Calculated properties

amorphous phase of In-Ga-Zn-O with 5:1:3 cation stoichiometry, O atom (bonded to 2 In and 2 Zn; 2.75 Å from the defect) at two interstitial H from a split H2 (charge 0; as one H on metal and a hydroxyl; the metals nearest to either H are Zn at 1.7 Å, Zn at 2.0 Å, In at 2.5 Å, In at 2.6 Å and In at 2.6 Å) by HSE06 on r²SCAN geometries (remark: such values missed their lab check; a learned potential made the glass) => quadrupole coupling C_Q of ¹⁷O 2.89 MHz
a-Ga-Zn-O (cation ratio Ga:Zn = 1:5), O atom (bonded to 4 Zn at 1.96 to 2.06 Å), melt-quench model no. 7, without defects by HSE06 on r²SCAN geometries (remark: such values missed their lab check; a learned potential made the glass) => quadrupole coupling C_Q of ¹⁷O 3.68 MHz
amorphous Ga<sub>2</sub>O<sub>3</sub> (a-Ga<sub>2</sub>O<sub>3</sub>), O atom (bonded to 3 Ga; 3.71 Å from the defect) at an O vacancy (charge 0; the missing O was bonded to 3 Ga; nearest metals Ga at 1.4 Å, Ga at 1.7 Å, Ga at 2.5 Å, Ga at 3.3 Å and Ga at 3.4 Å) by HSE06 on r²SCAN geometries (remark: such values missed their lab check; a learned potential made the glass) => quadrupole coupling C_Q of ¹⁷O 5.64 MHz
amorphous phase of In-Ga-Zn-O with 1:4:1 cation stoichiometry, O atom (of a hydroxyl; neighbours Ga at 1.91 Å (which has 4 O), Ga at 1.98 Å (4 O); H at 0.988 Å; 0.99 Å from the defect) at interstitial H (charge -1; as a hydroxyl; nearest metals Ga at 2.5 Å, Ga at 2.5 Å, Ga at 2.7 Å, Ga at 2.9 Å and Zn at 2.9 Å) by LAK on r²SCAN geometries (remark: such values missed their lab check; a learned potential made the glass; metals trap two of the electrons, and in HSE06 such forms are almost never as stable as charge +1; includes a lasting rearrangement of the glass) => quadrupole coupling C_Q of ¹⁷O 7.03 MHz, field-gradient asymmetry η 0.62
a-In-Ga-O (cation ratio In:Ga = 1:2), O atom (bonded to 3 Ga at 1.83 to 1.99 Å), melt-quench model no. 8, without defects by HSE06 on r²SCAN geometries (remark: such values missed their lab check; a learned potential made the glass) => quadrupole coupling C_Q of ¹⁷O 4.88 MHz
a-In-Ga-O (cation ratio In:Ga = 2:1), O atom (bonded to 4 In; 3.78 Å from the defect) at interstitial H (charge -1; as a hydroxyl; nearest metals In at 2.5 Å, Ga at 2.7 Å, In at 2.8 Å, In at 2.8 Å and Ga at 2.9 Å) by HSE06 on r²SCAN geometries (remark: such values missed their lab check; a learned potential made the glass; it may ionize in a larger cell; metals trap two of the electrons, and in HSE06 such forms are almost never as stable as charge +1; includes a lasting rearrangement of the glass) => quadrupole coupling C_Q of ¹⁷O -2.48 MHz
a-Ga-Zn-O (cation ratio Ga:Zn = 1:2), O atom (bonded to 1 Ga and 2 Zn; 3.79 Å from the defect) at an O vacancy (charge +2; the missing O was bonded to 1 Ga and 2 Zn; nearest metals Zn at 1.9 Å, Ga at 2.2 Å, Zn at 2.6 Å, Ga at 3.2 Å and Ga at 3.9 Å) by LAK on r²SCAN geometries (remark: such values missed their lab check; a learned potential made the glass; includes a lasting rearrangement of the glass; the sign means little, as η is near 1) => quadrupole coupling C_Q of ¹⁷O 4.30 MHz
amorphous phase of In-Ga-Zn-O with 1:3:6 cation stoichiometry, O atom (bonded to 1 Ga and 2 Zn at 1.82 to 1.91 Å), melt-quench model no. 7, without defects by HSE06 on r²SCAN geometries (remark: such values missed their lab check; a learned potential made the glass) => quadrupole coupling C_Q of ¹⁷O 5.22 MHz
a-Ga-Zn-O (cation ratio Ga:Zn = 2:1), O atom (bonded to 2 Ga and 1 Zn; 3.71 Å from the defect) at interstitial H (charge -1; as a hydroxyl; nearest metals Zn at 2.3 Å, Ga at 2.4 Å, Ga at 2.5 Å, Zn at 2.6 Å and Ga at 3.3 Å) by LAK on r²SCAN geometries (remark: such values missed their lab check; a learned potential made the glass; it may ionize in a larger cell; metals trap two of the electrons) => quadrupole coupling C_Q of ¹⁷O 3.72 MHz
a-In-Zn-O (cation ratio In:Zn = 5:1), O atom (bonded to 4 In; 3.19 Å from the defect) at interstitial H (charge +1; as a hydroxyl; nearest metals In at 2.7 Å, Zn at 2.7 Å, In at 2.8 Å, In at 2.9 Å and In at 3.2 Å) by DFT-r2SCAN (remark: such values missed their lab check; a learned potential made the glass; includes a lasting rearrangement of the glass) => quadrupole coupling C_Q of ¹⁷O -1.43 MHz, field-gradient asymmetry η 0.68
a-In-Ga-O (cation ratio In:Ga = 1:1), O atom (bonded to 2 In and 1 Ga at 1.91 to 2.14 Å), melt-quench model no. 8, without defects by HSE06 on r²SCAN geometries (remark: such values missed their lab check; a learned potential made the glass) => quadrupole coupling C_Q of ¹⁷O 6.00 MHz
amorphous In-Ga-Zn oxide (In:Ga:Zn = 1:2:1), O atom (bonded to 1 In and 2 Ga; 2.61 Å from the defect) at an O vacancy with one H 3.9 Å away (charge -1; as H on metal; the missing O was bonded to 1 In, 2 Ga and 1 Zn; the metals nearest to the vacant site are Ga at 1.8 Å, In at 2.0 Å, In at 2.2 Å, Zn at 2.5 Å and In at 3.2 Å) by DFT-r2SCAN (remark: such values missed their lab check; a learned potential made the glass; the structure isn't a minimum in HSE06; metals trap two of the electrons, and in HSE06 such forms are almost never as stable as charge +1) => quadrupole coupling C_Q of ¹⁷O 6.27 MHz, field-gradient asymmetry η 0.13
a-In-Zn-O (cation ratio In:Zn = 2:1), O atom (bonded to 2 In and 2 Zn; 2.60 Å from the defect) at an O vacancy with one H 2.7 Å away (charge -1; as H on metal; the missing O was bonded to 3 In and 1 Zn; the metals nearest to the vacant site are In at 1.5 Å, In at 2.1 Å, Zn at 2.2 Å, In at 2.4 Å and In at 3.7 Å) by HSE06 on r²SCAN geometries (remark: such values missed their lab check; a learned potential made the glass; it may ionize in a larger cell; metals trap two of the electrons, and in HSE06 such forms are almost never as stable as charge +1) => quadrupole coupling C_Q of ¹⁷O 1.89 MHz
amorphous In-Zn oxide (In:Zn = 1:5), O atom (bonded to 1 In and 3 Zn at 1.96 to 2.12 Å), defect-free, quenched sample 6 by DFT-r2SCAN (remark: such values missed their lab check; a learned potential made the glass; the sign means little, as η is near 1) => quadrupole coupling C_Q of ¹⁷O 1.02 MHz, field-gradient asymmetry η 0.95
amorphous phase of In-Ga-Zn-O with 2:3:1 cation stoichiometry, O atom (bonded to 1 In and 2 Ga; to 2 In and 2 Ga without the defect; 2.80 Å from the defect) at an O vacancy with one H 2.9 Å away (charge -1; as H on metal; the missing O was bonded to 2 In and 2 Ga; the metals nearest to the vacant site are Zn at 0.9 Å, In at 2.2 Å, In at 2.4 Å, Ga at 2.6 Å and Zn at 3.4 Å) by HSE06 on r²SCAN geometries (remark: such values missed their lab check; a learned potential made the glass; metals trap two of the electrons, and in HSE06 such forms are almost never as stable as charge +1) => quadrupole coupling C_Q of ¹⁷O -4.50 MHz
amorphous In-Ga-Zn oxide (In:Ga:Zn = 3:2:1), O atom (bonded to 1 In and 2 Ga at 1.81 to 2.10 Å), defect-free, quenched sample 3 by DFT-r2SCAN (remark: such values missed their lab check; a learned potential made the glass) => quadrupole coupling C_Q of ¹⁷O 5.49 MHz, field-gradient asymmetry η 0.68